{"formula": "ScAsTe", "sg": "P4/nmm", "xc": "HSE06", "DOS within ~0.4 eV of E_F [states/eV per atom]": 0.243}
{"formula": "W2B", "sg": "I4/mcm", "case": "F substituting for B, 1 in 8", "xc": "r2SCAN", "DOS within ~0.4 eV of E_F [states/eV per atom]": 0.569}